Crystal; Case; Method; Remark; Result
a-Si3N4 slab terminated by NH2 (4.3 nm⁻²) and NH (4.3 nm⁻²); "MoCl5 adsorbed on a full inhibitor layer of phenol (bound by phenol → C6H5O* + H*; 1.7 per nm²), 10 Pa gas pressure, 1.16 nm² cell"; transition-state theory on HSE06-D3(BJ)//r2SCAN+rVV10; "not checked against measurements; one patch of a glass that a learned potential made; the slab has a lower form; with estimated vibrations"; log10 of the equilibrium fractional coverage by the intact molecule, ignoring reactions (400 °C) -2.3
4H-SiC(0001), with one H on each top Si atom; reaction Mo(PhEt)2 → Mo(PhEt)* + PhEt (Mo(PhEt)2 = bis(ethylbenzene)molybdenum), 0.98 nm² cell; optB88-vdW//r2SCAN+rVV10; "r2SCAN+rVV10 missed its lab check on barriers; a lower path may exist; a structure isn't fully relaxed; on the hexagonally stacked one of this polytype's two terraces"; transition-state energy (relative to the separated reactants) 1.13 eV
clean Cu(111) surface; "reaction Si(OH)(OtBu)3 → C12H27O4Si* + H* (by O-H scission; Si(OH)(OtBu)3 = tris(tert-butoxy)(hydroxy)silane) at a full inhibitor layer of butanethiol (bound by BuSH → C4H9S* + ½ H2; 6.1 per nm²), less one molecule per cell,, 10 Pa gas pressure, 1.48 nm² cell"; transition-state theory on r2SCAN+rVV10; "not checked against measurements; a surface atom is drawn up, over an unknown barrier; from a constrained structure, not a true saddle; the inhibitors move aside, over an unknown barrier; with estimated vibrations"; "Arrhenius activation energy of the reaction from the adsorbed state (250 °C) 3.51 eV; log10 of the prefactor of the reaction from the adsorbed state in s⁻¹ (250 °C) 14.1; log10 of the rate constant of the reaction from the adsorbed state in s⁻¹ (250 °C) -19.7; log10 of the reaction probability per collision (250 °C) -34.5"
OH-terminated disordered RuO2 layer on Ru(0001) at 3.8 OH/nm², modelling native ruthenium oxide; "H2O adsorbed on a full inhibitor layer of aniline (bound by aniline + OH* → C6H6N* + H2O; 3.8 per nm²), lateral cell area: 1.57 nm²"; RPBE//r2SCAN+rVV10; "r2SCAN+rVV10 missed its lab check on layers' densities and losses; its electronic state is in doubt; one patch of a glass that a learned potential made"; molecular adsorption energy (negative if bound) -0.11 eV
a-HfO2 (F coverage: 6.7 nm⁻²); reaction F* + MoOCl4 → Cl* + MoOFCl3, lateral cell area: 1.19 nm²; optB88-vdW//r2SCAN+rVV10; "r2SCAN+rVV10 missed its lab check on barriers; one patch of a glass that a learned potential made; the slab has a lower form"; "activation barrier (from the adsorbed state) 1.12 eV; transition-state energy (relative to the separated reactants) -0.43 eV"
bare Ru(0001); reaction Ir(acac)3 → Ir(acac)2* + acac* (Ir(acac)3 = tris(acetylacetonato)iridium), 1.57 nm² cell; optB88-vdW//r2SCAN+rVV10; r2SCAN+rVV10 missed its lab check on barriers; transition-state energy (relative to the separated reactants) -2.14 eV
amorphous SiO2 with 4.1 OH per nm²; "reaction O-H* + HfCp(NMe2)3 → O-Hf(C5H5)(NMe2)2* + HNMe2 (HfCp(NMe2)3 = (cyclopentadienyl)tris(dimethylamido)hafnium) at a full inhibitor layer of (dimethylamino)dimethyl(octyl)silane (bound by SiMe2(nOct)(NMe2) + H* → SiC10H23* + C2H7N; 2.8 per nm²), 1.45 nm² cell"; r2SCAN+rVV10; "not checked against measurements; from a constrained structure, not a true saddle; one patch of a glass that a learned potential made; the slab has a lower form"; "transition-state energy (relative to the separated reactants) 3.66 eV; activation barrier (from the adsorbed state) 4.73 eV; shift of the transition-state energy by the inhibitor (inhibited less uninhibited surface, each at its best site) 5.26 eV"
TiN (100), bare; "MoO2Cl2 adsorbed on a full inhibitor layer of octylphosphonic acid (bound by OctPO3H2 → PC8H18O3* + ½ H2; 5.0 per nm²), less one molecule per cell,, lateral cell area: 1.78 nm²"; transition-state theory on r2SCAN+rVV10; "not checked against measurements; its electronic state is in doubt; with estimated vibrations"; "Arrhenius activation energy of molecular desorption (400 °C) 0.69 eV; log10 of the prefactor of molecular desorption in s⁻¹ (400 °C) 16.4; log10 of the rate constant of molecular desorption in s⁻¹ (250 °C) 9.7; log10 of the rate constant of molecular desorption in s⁻¹ (400 °C) 11.2; log10 of the rate constant of molecular desorption in s⁻¹ (550 °C) 12.2"
bare c-TaN(100) (distorted); reaction MoOCl4 → MoOCl3* + Cl*, lateral cell area: 1.54 nm²; optB88-vdW//r2SCAN+rVV10; "r2SCAN+rVV10 missed its lab check on barriers; a bond of the adsorbed molecule is much longer than in the gas; a structure isn't fully relaxed; its electronic state is in doubt; other bonds change too; the ideal slab's distortion is peculiar to this cell"; activation barrier (from the adsorbed state) 0.37 eV
H-passivated Si(110) with a single H bonded to every outermost Si atom; reaction Si-H* + Hf(NEtMe)4 → Si-Hf(NEtMe)3* + HNEtMe (Hf(NEtMe)4 = tetrakis(ethylmethylamido)hafnium), 10 Pa gas pressure, 1.25 nm² cell; transition-state theory on optB88-vdW//r2SCAN+rVV10; "r2SCAN+rVV10 missed its lab check on sticking probabilities; a higher saddle may lie on the way"; log10 of the reaction probability per collision (250 °C) -5.1
clean W(110) surface; "reaction MoO2Cl2 → MoOCl2* + O* at a full inhibitor layer of aniline (bound by aniline → C6H6N* + ½ H2; 2.7 per nm²), lateral cell area: 1.48 nm²"; r2SCAN+rVV10; "not checked against measurements; a higher saddle may lie on the way; from a constrained structure, not a true saddle; other bonds change too"; "transition-state energy (relative to the separated reactants) -3.18 eV; shift of the transition-state energy by the inhibitor (inhibited less uninhibited surface, each at its best site) 1.85 eV"
Ge(100)-(2×1), with one H on each dimer atom; reaction Ge-H* + SiCl4 → Ge-SiCl3* + HCl, 1.28 nm² cell; r2SCAN+rVV10; -; "H-Cl distance at the transition state (a bond that the reaction forms) 1.92 Å; Si-Ge distance at the transition state (a bond that the reaction forms) 2.84 Å; Ge-H distance at the transition state (a bond that the reaction breaks) 1.92 Å; Si-Cl distance at the transition state (a bond that the reaction breaks) 3.06 Å; lower bound on the transition state's imaginary frequency 556 cm-1"
bare Cu(111) surface relative to amorphous InGaZnO4 with 6.9 OH nm⁻²; initial uptake of (cyclopentadienyl)tris(dimethylamido)hafnium with no inhibitor, precursor gas at 10 Pa; transition-state theory on r2SCAN+rVV10 (no better than guessing on published processes); "this method missed its lab check on sticking probabilities; first steps on ideal surfaces, not a film's selectivity; one patch of a glass that a learned potential made; the slab has a lower form; this approach missed its lab check on selectivity; uptake on Cu(111) may be too high; uptake on InGaZnO4 may be too high"; "log10 of the uptake rate on Cu(111) over that on InGaZnO4 (150 °C) 0.0; log10 of the uptake rate on Cu(111) over that on InGaZnO4 (250 °C) -0.1; log10 of the uptake rate on Cu(111) over that on InGaZnO4 (350 °C) -0.8"
clean Mo(110) surface; "reaction Mo(CO)6 → Mo(CO)5* + CO* at a full inhibitor layer of 3-hexyne (bound by hexyne → C6H9* + ½ H2; 3.3 per nm²), less one molecule per cell,, 10 Pa gas pressure, 1.54 nm² cell"; transition-state theory on rev-vdW-DF2//r2SCAN+rVV10; "not checked against measurements; from a constrained structure, not a true saddle; other bonds change too; the inhibitors move aside, over an unknown barrier; the top may be a constrained point on the way into the layer; with estimated vibrations"; "log10 of the net rate per site in s⁻¹, ignoring competing reactions (150 °C) -1.1; log10 of the net rate per site in s⁻¹, ignoring competing reactions (250 °C) -1.5; log10 of the net rate per site in s⁻¹, ignoring competing reactions (350 °C) -1.8"
clean Co(0001) surface; "dicarbonyl(cyclopentadienyl)cobalt adsorbed on a full inhibitor layer of butanethiol (bound by BuSH → C4H9S* + ½ H2; 6.1 per nm²), lateral cell area: 1.47 nm²"; optB88-vdW//r2SCAN+rVV10; not checked against measurements; molecular adsorption energy (negative if bound) -0.46 eV
wurtzite CoO(0001) with 5.7 bridging OH per nm² (a model of cobalt's native oxide); reaction RuCpEt(CO)2 → Ru(C5H5)(CO)2* + Et* (RuCpEt(CO)2 = dicarbonyl(cyclopentadienyl)(ethyl)ruthenium), 1.40 nm² cell; r2SCAN+rVV10; -; "length of the new Ru-O bond in the product 2.11 Å; length of the new C-Co bond in the product 1.99 Å"